First-principles data

According to PBEsol, VAu2 (Immm) (remark: not the ground state) has a K$_0$ of 172 GPa. At the PBEsol level, CuIrGeS$_4$ (Imma, no. 74) shows a K$_0$ of 111 GPa. At the PBEsol level, SrAg2S2 (P-3m1) (remark: doubtful) shows an ε$_∞$ (isotropic average) of 7.888 and a directionally averaged long-wavelength refractive index of 2.809. At the PBEsol level, RbAsCl3F (P1) shows an ε$_∞$ (isotropic average) of 2.750 and a directionally averaged long-wavelength refractive index of 1.658. At the PBEsol level, Ra$_2$YSbO$_6$ (Fm-3m, no. 225) (remark: without LO-TO splitting) shows a highest-frequency Γ mode without LO–TO splitting of 714 cm⁻¹. At the PBEsol level, Tl$_2$ZrCl$_4$IBr (Cm, no. 8) (ε$_{biax}$ = +4.5% in the (001) plane, all other strains zero) shows an ε$_∞$ (isotropic average) of 4.126 and a directionally averaged long-wavelength refractive index of 2.031. According to r2SCAN, In$_3$PS$_3$ (Cm, no. 8) has an avg. NN distance at the P site (4 neighbors) of 2.539 Å. At the LDA level, AlAsO$_4$ (Cmcm, no. 63) (remark: doubtful) shows a directional harmonic mean hole mass ⟨1/m$_h$*⟩⁻¹ of 2.724 m_e. According to r2SCAN, RhNiAl$_2$ (Fm-3m, no. 225) has a crystallographic density D$_x$ of 7.100 g/cc, a mean nearest-neighbour (NN) spacing of 2.539 Å, a lattice parameter a of 5.864 Å and an avg. NN distance at the Ni site (8 neighbors) of 2.539 Å. According to HSE06+D3(BJ), ordered PtSe$_{1.2}$Te$_{0.8}$ (P3m1, no. 156) (+0.75% uniaxial strain parallel to [11-20]) has an average DOS within approximately ±0.4 eV of the Fermi level of 0.240 states/eV per atom, a ΔE vs. the undeformed cell of 0.513 meV per atom and a uniaxial stress (tension positive) of 1.081 GPa. At the LDA level, ZnSiPSb (I2$_1$2$_1$2$_1$, no. 24) shows a directional harmonic mean hole mass ⟨1/m$_h$*⟩⁻¹ of 0.172 m_e, a Hill-averaged shear modulus G$_H$ of 43.54 GPa, a polycrystalline Young's modulus (Hill) of 109.4 GPa, a max. Γ phonon freq. (computed cell) of 429.1 cm⁻¹, a Poisson's ratio ν$_H$ in the Hill approximation of 0.256 and a polycrystalline longitudinal sound velocity of 5.356 km/s. At the PBEsol level, AgCuCdSnSeS3 (P1) (-1.5% biaxial strain in the (010) plane) shows a lowest zone-centre optic mode frequency (negative when imaginary) of 41.89 cm⁻¹.